Calculated properties

non-crystalline Ga-Zn oxide of metal composition Ga:Zn = 1:2, Zn atom (bonded to 4 O; 3.26 Å from the defect) at an O vacancy holding one H (charge +1; as H on metal; the missing O was bonded to 1 Ga and 2 Zn; nearest metals Ga at 1.8 Å, Zn at 1.9 Å, Zn at 2.4 Å, Zn at 3.3 Å and Zn at 3.4 Å) | LAK on r2SCAN geometries (remark: such values missed their lab check; a learned potential made the glass) | electric quadrupole interaction constant C_Q(⁶⁷Zn): 16.0 MHz
non-crystalline Ga-Zn oxide of metal composition Ga:Zn = 1:5, Zn atom (bonded to 4 O; 2.70 Å from the defect) at interstitial H (charge -1; as H on metal; nearest metals Zn at 1.5 Å, Zn at 2.0 Å, Zn at 2.7 Å, Zn at 2.8 Å and Zn at 3.0 Å) | HSE06 on r2SCAN geometries (remark: such values missed their lab check; a learned potential made the glass; usually not the lowest form at this charge) | electric quadrupole interaction constant C_Q(⁶⁷Zn): 16.4 MHz
non-crystalline In-Zn oxide of metal composition In:Zn = 1:5, Zn atom (neighbours O at 1.93, 1.94 and 2.02 Å; H at 1.71 Å; nearest metal Zn at 2.73 Å; 1.71 Å from the defect) at an O vacancy holding one H (charge +1; as H on metal; the missing O was bonded to 4 Zn; nearest metals Zn at 1.9 Å, Zn at 2.0 Å, Zn at 2.1 Å, Zn at 2.1 Å and Zn at 3.5 Å) | LAK on r2SCAN geometries (remark: such values missed their lab check; a learned potential made the glass) | electric quadrupole interaction constant C_Q(⁶⁷Zn): -16.0 MHz | η (EFG): 0.18
non-crystalline In-Zn oxide of metal composition In:Zn = 1:2, Zn atom (bonded to 4 O at 1.92 to 2.06 Å), pristine, quenched model 5 | r²SCAN (remark: such values missed their lab check; a learned potential made the glass) | electric quadrupole interaction constant C_Q(⁶⁷Zn): 21.2 MHz | η (EFG): 0.55